According to LDA, lead monoxide (Cmce) (with the lattice vectors of SnO) has a hole eff. mass (directional harmonic avg.) of 1.033 m₀.
At the rev-vdW-DF2 level, Mn2Cl2BrI (R3m) (ε = +1% along [0001], all other strain components zero) shows a hole eff. mass (directional harmonic avg.) of 0.665 m₀, a largest on-site spin moment of 4.431 Bohr magnetons, a total energy per atom referenced to zero strain of 0.050 meV/atom and a tension-positive uniaxial stress of 0.229 GPa.
According to rev-vdW-DF2, AgC4N3 (Ima2) (at 2 GPa) (remark: doubtful) has a hole eff. mass (directional harmonic avg.) of 2.413 m₀.
According to r²SCAN, Sr2HFBr2 (P-4m2) (with the lattice vectors of Ba2HFBr2) (remark: doubtful) has a hole eff. mass (directional harmonic avg.) of 1.381 m₀.